Calculated properties

HSE run on C32H26CoF6N4O6 (#2) finished: computed energy band gap = 3.10 eV